Simulation summary

## silicon (001)-2x1 passivated with hydrogen except at the sites involved, reaction SiH2Br2(g) → SiH2Br* + Br* (dissociative adsorption) at the two atoms of one dimer (bare Si and bare Si), 2.36 nm² supercell
transition-state theory on HSE06-D3(BJ)//r²SCAN+rVV10 with a ωB97M-V cluster correction results
remark: r2SCAN+rVV10 missed its lab check on barriers
log10(kf/s⁻¹) at 800 °C starting from the adsorbed pre-reaction complex: 11.7
log10(kf/s⁻¹) at 1000 °C starting from the adsorbed pre-reaction complex: 11.8

## α-cristobalite SiO2(101) surface with a single-silanol density of 4.9 nm⁻², reaction O-AlMe2* + H2O → O-AlMe(OH)* + CH4 (co-reactant's ligand exchange; following O-H* + AlMe3 → O-AlMe2* + CH4; the grafted Al is bonded to one O and one OH of the surface), 1.63 nm² surface cell
transition-state theory on ωB97M-V//r²SCAN+rVV10 results
remark: r2SCAN+rVV10 missed its lab check on barriers
lg(k/s⁻¹), adsorbed state → TS, at 400 °C: 5.1